{"compound": "triclinic SrAs2Se4", "space_group": "P1, triclinic", "method": "TM", "me* [m_0]": 0.31}
{"compound": "orthorhombic NaLi2Nb3Rh3In3", "space_group": "Imm2, orthorhombic", "method": "r2SCAN+SOC", "remark": "doubtful", "me* [m_0]": 0.27}
{"compound": "tetragonal ordered PbS0.2Se0.8", "space_group": "I4/m, tetragonal", "method": "WC", "me* [m_0]": 0.12}
{"compound": "SrBiVO5", "space_group": "P-1", "method": "DFT-PBEsol", "me* [m_0]": 2.27}
{"compound": "monoclinic Cd2ZnS2Te", "space_group": "Cm, monoclinic", "method": "DFT (LDA)", "me* [m_0]": 0.07}
{"compound": "rhombohedral HfPt2S6", "space_group": "R-3, rhombohedral", "system": "2D sheet, 1 ML", "method": "rVV10", "me* [m_0]": 1.11}
{"compound": "rhombohedral Ir4As4TeSe3", "space_group": "R3, rhombohedral", "method": "DFT-PBEsol", "me* [m_0]": 0.65}
{"compound": "rhombohedral Ga4AlP3As2", "space_group": "R3m, rhombohedral", "method": "DFT (r2SCAN)", "remark": "doubtful", "me* [m_0]": 0.20}
{"compound": "monoclinic Mg2Cr2O7", "space_group": "C2/m, monoclinic", "method": "r2SCAN+rVV10", "me* [m_0]": 1.88}
{"compound": "trigonal Cs2ThI6", "space_group": "P-3m1, trigonal", "method": "hybrid DFT (HSE06)", "remark": "doubtful", "me* [m_0]": 1.29}
{"compound": "orthorhombic In3AlP2As2", "space_group": "Cmm2, orthorhombic", "method": "DFT-PBEsol", "me* [m_0]": 0.06}
{"compound": "orthorhombic Al4InP2Sb3", "space_group": "Imm2, orthorhombic", "method": "DFT-PBEsol", "me* [m_0]": 0.39}
{"compound": "Cs2Na2Tl2BiSb", "space_group": "Pm", "method": "hybrid DFT (HSE06)", "remark": "doubtful: the result may have an error that comes from the set-up or the analysis", "me* [m_0]": 0.29}
{"compound": "monoclinic HfSn2S4Se2", "space_group": "C2/m, monoclinic", "system": "2D sheet, 3 monolayers", "method": "DFT (LDA)", "remark": "doubtful: the gap is so narrow that the bands may be inverted", "me* [m_0]": 0.58}
{"compound": "monoclinic V2MnBr6", "space_group": "C2/m, monoclinic", "method": "optB86b-vdW", "remark": "not the ground state; doubtful: the gap is so narrow that the bands may be inverted", "me* [m_0]": 1.87}
{"compound": "Hg3Mg6Se4S2Te3", "space_group": "Cm", "method": "hybrid DFT (HSE06)", "me* [m_0]": 0.14}
{"compound": "tetragonal Cs2TeCl4Br2", "space_group": "I4/mmm, tetragonal", "method": "HISS", "me* [m_0]": 0.62}
{"compound": "Cu4Ge2Se5S", "space_group": "P1", "method": "HSE12s", "me* [m_0]": 0.13}
{"compound": "tetragonal AgCd2AlS4", "space_group": "I-42m, tetragonal", "method": "r2SCAN+D3(BJ)-ATM", "me* [m_0]": 0.21}
{"compound": "monoclinic Sc2Bi2Se4TeS", "space_group": "C2/m, monoclinic", "method": "r2SCAN+rVV10", "me* [m_0]": 0.58}
{"compound": "tetragonal Na3SbO4", "space_group": "P4122, tetragonal", "method": "HISS", "me* [m_0]": 0.42}
{"compound": "monoclinic RuSbS", "space_group": "P21, monoclinic", "method": "DFT-PBEsol", "remark": "doubtful", "me* [m_0]": 0.94}
{"compound": "triclinic Y4AlGa3O12", "space_group": "P-1, triclinic", "method": "DFT (r2SCAN)", "me* [m_0]": 0.50}
{"compound": "monoclinic ordered Hf0.25Zr0.75S2", "space_group": "P2/m, monoclinic", "method": "HSE06+D3(BJ)", "remark": "doubtful", "me* [m_0]": 0.65}
{"compound": "monoclinic In5GaP6", "space_group": "C2, monoclinic", "method": "DFT (LDA)", "me* [m_0]": 0.05}
{"compound": "rhombohedral BaSb2Ga2O7", "space_group": "R32, rhombohedral", "method": "DFT-PBEsol", "me* [m_0]": 0.94}
{"compound": "monoclinic Na2Li3RuO4", "space_group": "C2, monoclinic", "method": "DFT-PBEsol", "remark": "doubtful", "me* [m_0]": 2.93}
{"compound": "SnGeS2Se2", "space_group": "Cm", "system": "sheet, 1 layer", "method": "TM", "remark": "doubtful", "me* [m_0]": 0.36}
{"compound": "Cs4ZnAs2", "space_group": "R-3m", "method": "HISS+SOC", "me* [m_0]": 0.28}
{"compound": "cubic TaIrZn2", "space_group": "F-43m, cubic", "method": "hybrid DFT (HSE06)", "me* [m_0]": 0.69}
{"compound": "rhombohedral Sn2PtSe6", "space_group": "R-3, rhombohedral", "system": "2D sheet, 1 ML", "method": "hybrid DFT (HSE06)", "me* [m_0]": 0.58}
{"compound": "trigonal ScAl5N6", "space_group": "P31m, trigonal", "method": "DFT-PBEsol", "me* [m_0]": 0.98}